Computed values

Formula, Case, Functional, Remark, Result
"bare buckled-dimer Si(100), p(2×2) cell, following sulfur adsorption to 0.8 × 10¹⁴ cm⁻²", "reaction 1/2 S2(g) → S(surface), 1.18 nm² cell", RPBE//r2SCAN+rVV10, r2SCAN+rVV10 missed its lab check on metals, average reaction energy from zero to this coverage -2.05 eV
"bare GaAs(110) following oxygen adsorption, 0.7 × 10¹⁴ cm⁻² O added", "reaction H2O(g) → O(surface) + H2(g), 1.35 nm² cell", RPBE//r2SCAN+rVV10, "r2SCAN+rVV10 missed its lab check on metals; a rebuilt layer, which a real surface needn't reach", average reaction energy from zero to this coverage 0.66 eV
"fluorinated HfO₂(001) (monoclinic), 7.6 bridging F nm⁻², after adsorption of 3.8 HF nm⁻²", "reaction HF(g) → HF(surface, split or whole), 1.05 nm² cell", RPBE//r2SCAN+rVV10, not checked against measurements; the starting surface has a lower form, average reaction energy from zero to this coverage -1.01 eV; interval-averaged reaction energy (coverage from 1.9/nm² to the current coverage) -0.97 eV
initially unpassivated 4H-SiC(112̄0) with 1.9 nm⁻² adsorbed Cl, "reaction Cl(g) → Cl(surface), 1.07 nm² cell", r2SCAN+rVV10, this method missed its lab check on metals, average reaction energy from zero to this coverage -3.78 eV
"GaN (101̄0) slab with every top Ga bonded to one NH₂ and every top N to one H, after swapping 1.0 NH₂/nm² for F", "reaction NH2(surface) + HF(g) → F(surface) + NH3(g), 0.99 nm² cell", r2SCAN+rVV10, not checked against measurements, average reaction energy from zero to this coverage -0.96 eV
"restructured amorphous Si₃N₄ surface with F and NH, F-substituted at 2.6 N per nm² (3 F per N)", "reaction N(surface) + 3 HF(g) → 3 F(surface) + NH3(g), 1.16 nm² cell", HSE06//r2SCAN+rVV10, "not checked against measurements; a rebuilt layer, which a real surface needn't reach; its edge-sharing tetrahedra may be unusually reactive; one patch of a glass that a learned potential made", interval-averaged reaction energy (coverage from 1.7/nm² to the current coverage) -2.61 eV
S/Ir(100) with 3.4 S atoms nm⁻² adsorbed on the originally clean surface, "reaction 1/2 S2(g) → S(surface), 1.18 nm² cell", RPBE//r2SCAN+rVV10, r2SCAN+rVV10 missed its lab check, average reaction energy from zero to this coverage -3.03 eV; interval-averaged reaction energy (coverage from 0.9/nm² to the current coverage) -3.03 eV